Simulation summary

r2SCAN meta-GGA gives Al₆In₂N₄Sb₃As (Cm) a calculated band gap Eg of 0.00 eV. HSE06 hybrid DFT predicts that K2PdF3Br (Amm2) has a calculated band gap Eg of 2.63 eV. DFT (PBEsol) predicts that GeSi8C3 (P3m1) has a mean atomic volume of 14.8 Å³/atom. DFT (PBEsol) predicts that Al2TaC2 (C2/m) (Immm order) has a mean density of states in a window of roughly ±0.4 eV centred on EF of 0.410 states/eV per atom and a ΔE relative to the C2/c configuration of 53.98 meV per atom.